DFT results

monoclinic Rb₃SmTb₂Te₆ [C2/m, monoclinic] was studied in r²SCAN+rVV10, where its DOS effective mass md* of the conduction band equals 1.3 m0, its effective density of states for electrons at room temperature equals 3.8e+19 cm⁻³, its energy separation to the next conduction band equals 0.21 eV, its hole effective mass mh* equals 0.53 m0, its valence band DOS mass equals 1.0 m0 and its valence-band effective DOS at room temperature equals 2.7e+19 cm⁻³.
rhombohedral CsRbIn₂I₈ [R3̄, rhombohedral] was studied in r²SCAN+rVV10, where its DOS effective mass md* of the conduction band equals 0.66 m0, its effective density of states for electrons at room temperature equals 1.4e+19 cm⁻³, its energy separation to the next conduction band equals 0.27 eV, its hole effective mass mh* equals 4.4 m0, its valence band DOS mass equals 6.7 m0 and its valence-band effective DOS at room temperature equals 4.4e+20 cm⁻³.
Within r²SCAN+rVV10, rhombohedral CaLaPTe [R3m, rhombohedral] is found to have a DOS effective mass md* of the conduction band of 1.1 m0, an effective density of states for electrons at room temperature of 2.9e+19 cm⁻³, an energy separation to the next conduction band of 1.72 eV, a hole effective mass mh* of 0.58 m0, a valence band DOS mass of 0.87 m0 and a valence-band effective DOS at room temperature of 2e+19 cm⁻³.
Within r2SCAN meta-GGA, orthorhombic SrY₂GeN₄ [Cmcm, orthorhombic] is found to have a DOS effective mass md* of the conduction band of 0.52 m0, an effective density of states for electrons at room temperature of 9.5e+18 cm⁻³, an energy separation to the next conduction band of 0.21 eV, a hole effective mass mh* of 1.2 m0, a valence band DOS mass of 1.8 m0 and a valence-band effective DOS at room temperature of 6.2e+19 cm⁻³.
Within r²SCAN+rVV10, orthorhombic Ba₂LaGaS₅ [Cmc2₁, orthorhombic] is found to have a DOS effective mass md* of the conduction band of 0.47 m0, an effective density of states for electrons at room temperature of 8.2e+18 cm⁻³, an energy separation to the next conduction band of 0.33 eV, a hole effective mass mh* of 1.1 m0, a valence band DOS mass of 1.8 m0 and a valence-band effective DOS at room temperature of 6.2e+19 cm⁻³.
Within r²SCAN+rVV10, triclinic C₂₂H₁₄N₈O₁₄ [P1̄, triclinic] is found to have a DOS effective mass md* of the conduction band of 11 m0, an effective density of states for electrons at room temperature of 9.6e+20 cm⁻³, an energy separation to the next conduction band of 0.01 eV, a hole effective mass mh* of 7.9 m0, a valence band DOS mass of 7.0 m0 and a valence-band effective DOS at room temperature of 4.7e+20 cm⁻³.
monoclinic KLiSnF₄ [P2₁/m, monoclinic] was studied in r2SCAN meta-GGA, where its DOS effective mass md* of the conduction band equals 2.8 m0, its effective density of states for electrons at room temperature equals 1.2e+20 cm⁻³, its energy separation to the next conduction band equals 0.78 eV, its hole effective mass mh* equals 1.9 m0, its valence band DOS mass equals 3.7 m0 and its valence-band effective DOS at room temperature equals 1.8e+20 cm⁻³.
hexagonal Li₁₀N₃At [P6̄m2, hexagonal] was studied in r2SCAN meta-GGA, where its DOS effective mass md* of the conduction band equals 0.55 m0, its effective density of states for electrons at room temperature equals 1e+19 cm⁻³, its energy separation to the next conduction band equals 1.27 eV, its hole effective mass mh* equals 1.9 m0, its valence band DOS mass equals 2.7 m0 and its valence-band effective DOS at room temperature equals 1.1e+20 cm⁻³.